First-principles data

compound & space group & case & theory & remark & result \\
\hline
m-hafnium dioxide & - & Ba-Ta pair (BaHf–TaHf), spin state with total moment 0 μB for defect charge +1 and 1 μB for defect charge 0 & HSE06 & one charge is never the lowest (negative U); such energies were too low in their lab check & vertical transition energy for radiative electron capture, initial charge state +1 0.24 eV \\
wurtzite gallium(III) nitride & P63mc, #186 & Al-vacancy pair (AlGa–VGa), spin state with total moment 3 μB for defect charge 0 and 2 μB for defect charge -1 & HSE06 & the spin is unsure; such energies were too low in their lab check & vertical transition energy for radiative electron capture, initial charge state 0 1.36 eV; vertical optical transition energy for electron ionization at q = -1 2.31 eV; vertical transition energy for radiative hole capture, initial charge state -1 0.91 eV; vertical photoionization energy for hole emission from charge state 0 1.85 eV \\
c-boron nitride & - & B interstitial (B_i), total magnetic moment 0 μB for q = +1 and 1 μB for q = 0, metastable configuration at q = 0 & HSE06 & such energies were too low in their lab check & vertical transition energy for radiative electron capture, initial charge state +1 0.82 eV; vertical optical transition energy for electron ionization at q = 0 2.12 eV; vertical transition energy for radiative hole capture, initial charge state 0 3.67 eV; vertical photoionization energy for hole emission from charge state +1 4.97 eV \\
cubic Y2O3 & Ia-3 & Ti on Y's site, on the Y site with 6 O neighbours at a mean 2.28 Å, net spin 0 μB at charge +1 and 1 μB at charge 0 & r2SCAN & such energies were too low in their lab check & vertical transition energy for radiative electron capture, initial charge state +1 0.32 eV; vertical optical transition energy for electron ionization at q = 0 2.54 eV \\
beta-gallia & C2/m, #12 & S-vacancy pair (SO–VGa), with the Ga site 4-coordinated by O (⟨d⟩ = 1.84 Å) and the O site 3-coordinated by Ga (⟨d⟩ = 1.87 Å), net spin moment 1 μ_B at q = 0, 0 μ_B at q = -1 & HISS & the same atoms are lower as another defect; such values missed their lab check & vertical transition energy for radiative electron capture, initial charge state 0 0.42 eV; vertical optical transition energy for electron ionization at q = -1 3.19 eV \\
hafnium zirconate & Pc, #7 & substitutional Rh impurity at the Hf site (RhHf), total magnetic moment 1 μB for q = -2 and 0 μB for q = -3, metastable configuration at q = -3 & r2SCAN & a lower electronic state was found; the host also self-traps holes; such energies were too low in their lab check & vertical transition energy for radiative hole capture, initial charge state -3 2.49 eV \\
diamond cubic elemental silicon & - & C-Fe pair (C_Si–Fe_i), total magnetic moment 3 μB for q = +1 and 2 μB for q = 0, metastable configuration at q = 0 & HSE06 & the pair isn't bound at some charges; such energies were too low in their lab check & vertical transition energy for radiative electron capture, initial charge state +1 0.06 eV; vertical optical transition energy for electron ionization at q = 0 0.22 eV; vertical transition energy for radiative hole capture, initial charge state 0 0.92 eV; vertical photoionization energy for hole emission from charge state +1 1.08 eV \\
monoclinic zirconium oxide & - & substitutional N impurity at the O site (NO), O site in a shell of 3 Zr, mean radius 2.09 Å, charge states 0 and -1 with net moments of 1 μB and 0 μB respectively, the -1 state being metastable & r2SCAN & one charge is never the lowest (negative U); the host also self-traps holes; such energies were too low in their lab check & vertical transition energy for radiative hole capture, initial charge state -1 0.33 eV; vertical photoionization energy for hole emission from charge state 0 2.39 eV \\
low quartz (silicon dioxide) & - & F-H pair (F_O–H_i), spin state with total moment 1 μB for defect charge +1 and 0 μB for defect charge 0 & HSE06 & one charge is never the lowest (negative U); such energies were too low in their lab check & vertical transition energy for radiative electron capture, initial charge state +1 2.63 eV; vertical photoionization energy for hole emission from charge state +1 5.19 eV \\
anatase (titania) & - & substitutional Co impurity at the Ti site (CoTi), total magnetic moment 3 μB for q = +2 and 2 μB for q = +1, metastable configuration at q = +1 & HISS & the same atoms are lower as another defect; the spin is unsure; the host also self-traps holes; such values missed their lab check & vertical transition energy for radiative hole capture, initial charge state +1 0.35 eV; vertical photoionization energy for hole emission from charge state +2 2.08 eV \\
4H-carborundum & - & P-C pair (P_C–C_i), h configuration on the C sublattice, M(q = +3) = 0 μ_B, M(q = +2) = 1 μ_B, with the q = +2 state metastable & DD-r2SCAN & it has rearranged away from the named sites; the pair isn't bound at some charges; such values missed their lab check & vertical transition energy for radiative electron capture, initial charge state +3 1.07 eV; vertical optical transition energy for electron ionization at q = +2 2.58 eV; vertical transition energy for radiative hole capture, initial charge state +2 0.92 eV; vertical photoionization energy for hole emission from charge state +3 2.43 eV \\
alpha-aluminium oxide & - & substitutional As impurity at the O site (AsO), total magnetic moment 0 μB for q = +3 and 1 μB for q = +2, metastable configuration at q = +3 & HSE06 & it has rearranged away from the named sites; one charge is never the lowest (negative U); such energies were too low in their lab check & vertical transition energy for radiative electron capture, initial charge state +3 2.84 eV; vertical optical transition energy for electron ionization at q = +2 7.07 eV; vertical transition energy for radiative hole capture, initial charge state +2 1.04 eV; vertical photoionization energy for hole emission from charge state +3 5.27 eV \\
MgO & Fm-3m & Pd on Mg's site, net spin 1 μB at charge +1 and 2 μB at charge 0 & r2SCAN & such energies were too low in their lab check & vertical transition energy for radiative electron capture, initial charge state +1 2.66 eV; vertical optical transition energy for electron ionization at q = 0 5.31 eV; vertical transition energy for radiative hole capture, initial charge state 0 0.39 eV; vertical photoionization energy for hole emission from charge state +1 3.03 eV \\
wurtzite AlN & P63mc & Li on Al's site, net spin 1 μB at charge -1 and 0 μB at charge -2 & DD-r2SCAN & such values missed their lab check & vertical transition energy for radiative electron capture, initial charge state -1 3.34 eV; vertical optical transition energy for electron ionization at q = -2 5.16 eV; vertical transition energy for radiative hole capture, initial charge state -2 1.49 eV; vertical photoionization energy for hole emission from charge state -1 3.31 eV \\
zircon-type hafnium orthosilicate & - & substitutional Co impurity at the Hf site (CoHf), spin state with total moment 5 μB for defect charge 0 and 4 μB for defect charge -1 & DD-r2SCAN & such values missed their lab check & vertical transition energy for radiative electron capture, initial charge state 0 5.51 eV; vertical optical transition energy for electron ionization at q = -1 8.06 eV; vertical transition energy for radiative hole capture, initial charge state -1 0.52 eV; vertical photoionization energy for hole emission from charge state 0 3.07 eV \\
bixbyite indium sesquioxide & Ia-3, #206 & substitutional Rh impurity at the In site (RhIn), 6-fold O-coordinated In site, mean distance 2.18 Å, total magnetic moment 1 μB for q = +1 and 0 μB for q = 0 & HSE06 & the host also self-traps holes; such energies were too low in their lab check & vertical transition energy for radiative hole capture, initial charge state 0 0.74 eV; vertical photoionization energy for hole emission from charge state +1 2.09 eV \\
zinc-blende cadmium(II) telluride & - & substitutional Ag impurity at the Cd site (AgCd), spin state with total moment 1 μB for defect charge 0 and 0 μB for defect charge -1 & DD-r2SCAN & such values missed their lab check & vertical transition energy for radiative electron capture, initial charge state 0 1.44 eV; vertical photoionization energy for hole emission from charge state 0 0.36 eV \\
beta-trisilicon tetranitride & P63/m, #176 & Al-vacancy pair (AlSi–VN), 3-fold Si-coordinated N site, mean distance 1.73 Å, total magnetic moment 0 μB for q = 0 and 1 μB for q = -1 & HISS & such values missed their lab check & vertical transition energy for radiative electron capture, initial charge state 0 1.23 eV; vertical optical transition energy for electron ionization at q = -1 3.65 eV; vertical transition energy for radiative hole capture, initial charge state -1 2.98 eV; vertical photoionization energy for hole emission from charge state 0 5.40 eV \\
tetragonal SrTiO3 & I4/mcm & Os on Ti's site, net spin 1 μB at charge +3 and 2 μB at charge +2 & HSE06 & depends on the cell's size; may include a distortion of the host itself; such energies were too low in their lab check & vertical transition energy for radiative electron capture, initial charge state +3 1.44 eV; vertical optical transition energy for electron ionization at q = +2 3.12 eV; vertical transition energy for radiative hole capture, initial charge state +2 0.23 eV; vertical photoionization energy for hole emission from charge state +3 1.91 eV \\
cubic diamond (carbon) & - & N-vacancy pair (NC–VC), spin state with total moment 0 μB for defect charge +1 and 1 μB for defect charge 0 & DD-r2SCAN & may be a broken-symmetry spin state; such values missed their lab check & vertical transition energy for radiative electron capture, initial charge state +1 4.74 eV; vertical optical transition energy for electron ionization at q = 0 4.97 eV; vertical transition energy for radiative hole capture, initial charge state 0 0.61 eV; vertical photoionization energy for hole emission from charge state +1 0.85 eV \\